Within r²SCAN+rVV10, C14H11ClO2 [#2] is found to have an energy above hull (E_hull) of 197 meV per atom, a cohesive energy of 5.18 eV/atom and a theoretical density of 1.51 g/cm³.

AgMgF3 [#148] was studied in DFT (r2SCAN), where its conduction-band effective mass parallel to the ab plane equals 0.61 m_0 and its effective mass of electrons along the crystallographic c axis equals 0.54 m_0.

CaLa2Mn3O9 [#165] was studied in hybrid DFT (HSE06), where its highest Mn on-site moment magnitude within atom-centered spheres equals 3.33 μ_B.

Within r²SCAN+rVV10, C11H15BF2 [#2] is found to have a bulk modulus K of 13 GPa.

Within DFT (r2SCAN), La3Al2Ge2 [#12] is found to have an Al-site Vzz of 0.54 ×10²¹ V/m², an Al quadrupolar asymmetry parameter ηQ of 0.12, a magnitude of the Al quadrupole coupling constant of 1.92 MHz, a highest ν_NQR(Al) of 0.573 MHz, a Ge-site Vzz of 4.38 ×10²¹ V/m² and a Ge quadrupolar asymmetry parameter ηQ of 0.29.

NaCu(SO4)F [#15] was studied in r²SCAN+U, where its F-site Vzz equals 11.6 ×10²¹ V/m² and its F quadrupolar asymmetry parameter ηQ equals 0.51.

TiNbP [#62] was studied in DFT (r2SCAN), where its unscreened free-carrier plasma energy ħω_p equals 3.23 eV, its minimum unscreened plasma energy over polarizations equals 2.92 eV, its first (lowest) plasmon energy equals 20.51 eV, its solar absorptivity of the opaque material equals 43 %, its visible transmittance T_vis at a film thickness of 10 nm equals 19 % and its hyperbolic bandwidth equals 0.00 eV.

Within hybrid DFT (HSE06), YCdCr2O8 [#119] is found to have a calculated E_gap of 1.47 eV.

BiTa3(PO4)6 [#146] was studied in r²SCAN + spin-orbit coupling, where its band gap Eg including spin-orbit coupling (r2SCAN) equals 3.52 eV.

Within r²SCAN+rVV10, Ba6PdP2 [C2/m] is found to have a d ln μ/d ln V of the magnetic moment μ of -1.43 and a B of 13.0 GPa.

Cu2GaSeS2 [#9] was studied in DFT (r2SCAN), where its Ga-site Vzz equals -2.51 ×10²¹ V/m², its Ga quadrupolar asymmetry parameter ηQ equals 0.69, its magnitude of the Ga quadrupole coupling constant equals 10.4 MHz, its highest ν_NQR(Ga) equals 5.60 MHz, its Se-site Vzz equals 11.9 ×10²¹ V/m² and its Se quadrupolar asymmetry parameter ηQ equals 0.52.

Hf4Ru3Cu [#47] was studied in DFT (r2SCAN), where its plasma frequency ωp equals 4.09 eV, its √⟨v_F²⟩ equals 4.83 ×10⁵ m/s, its ρ0 × λ equals 15.5 ×10⁻¹⁶ Ω m², its minimum plasma frequency equals 3.63 eV, its ħω_p (max) equals 4.39 eV and its figure of merit ρλ along the optimal transport axis equals 14.0 ×10⁻¹⁶ Ω m².

Within r²SCAN+U, KBaUCl6 [#163] is found to have a V/N of 36.0 Å³/atom.

Y5IrIn4 [#123] was studied in DFT (r2SCAN), where its plasma frequency ωp equals 3.70 eV, its √⟨v_F²⟩ equals 5.31 ×10⁵ m/s, its ρ0 × λ equals 20.7 ×10⁻¹⁶ Ω m², its minimum plasma frequency equals 2.56 eV, its ħω_p (max) equals 4.16 eV and its figure of merit ρλ along the optimal transport axis equals 16.9 ×10⁻¹⁶ Ω m².

Within r²SCAN + spin-orbit coupling, K2NaCoH6 [#225] is found to have a VB split-off energy of 0.10 eV, a magnitude of the valence-band spin splitting of 0.00 meV, a linear-in-k valence-band spin-splitting parameter of 0.00 eV Å, an energy separation of the spin-split conduction bands of 0.00 meV and a CB spin-splitting coefficient α of 0.00 eV Å.

Within r²SCAN+U, Rb2La2PuO6 [#12] is found to have an energy above hull (E_hull) of 49 meV per atom and a theoretical density of 5.70 g/cm³.

LiTlMgF6 [#102] was studied in hybrid DFT (HSE06), where its calculated E_gap equals 5.42 eV.

Within r²SCAN+rVV10 shifted to the HSE06 gap, BaBi2O4 [C2/m] is found to have a direct absorption edge (α = 1 μm⁻¹) of 3.92 eV, a calculated absorption onset energy minus bandgap of 0.20 eV, a direct absorption edge (α = 10 μm⁻¹) of 4.18 eV, an α_direct at λ = 589 nm of 0.00 per μm and a limiting efficiency of a 0.5-micrometre-thick solar cell based on the direct absorption spectrum of 0.2 %.

La2MgPt3Zn4 [#115] was studied in DFT (r2SCAN), where its real part of the dielectric function at 633 nm equals -8.0 and its imaginary relative permittivity (2nk) at 633 nm equals 12.

Within r²SCAN+rVV10, Fr2AgAmCl6 [#225] is found to have a magnetization M of 0.00 Bohr magnetons per atom.

C25H32N2O7 [P1] was studied in r²SCAN+rVV10, where its second-order elastic constant C45 equals -1.1 GPa, its second-order elastic constant C46 equals 0.2 GPa and its second-order elastic constant C56 equals 0.3 GPa.

Rh9Ir2Cu [#123] was studied in DFT (r2SCAN), where its nearest-neighbour Rh–Ir distance equals 2.65 Å, its nearest-neighbour Rh–Cu distance equals 2.67 Å and its distance between nearest rhodium atoms equals 2.67 Å.

Within r²SCAN+U shifted to the HSE06 gap, NiFeSi2O6 [#15] is found to have a zero-frequency electronic refractive index of 1.78, an electronic dielectric constant of 3.18, an index of refraction at 589 nm of 1.81, a long-wavelength birefringence of 0.034, a birefringence at 589 nm of 0.036 and a constringence of 49.

Within r²SCAN+rVV10, Ca6RhSb2 [#189] (remark: metallic, and in good metals electrons carry most of the heat) is found to have a bulk modulus divided by modulus of rigidity of 1.71, a longitudinal elastic wave velocity (vl) of 4.47 km/s, a shear wave velocity of 2.56 km/s, an average sound speed v_avg of 2.85 km/s, a TD of 276 K and a minimum phonon thermal conductivity of 0.57 W m⁻¹ K⁻¹.